According to HSE, a Ge dangling bond with three Ge back-bonds in the near-interface region of Ge(001) covered by GeO2, model 2 (d_int = 0.0 Å (in Ge, from interface #2)) (remark: one site in one model; one charge is only metastable; this method failed its lab check on Si and SiC) has a transition level above valence band of Ge (+1/0) of -0.37 eV.
At the HSE level, N substituting for the Ge atom at a dangling-bond site (three Ge back bonds) near the Al2O3/Ge(001) interface (d = 0.3 Å into Ge, interface 1: upper Ge(001)/Al2O3) (remark: one site in one model; one charge is only metastable; this method missed its lab check) shows a transition level above valence band of Ge (+1/0) of -0.18 eV and a transition level above valence band of Ge (-1/-2) of 0.71 eV.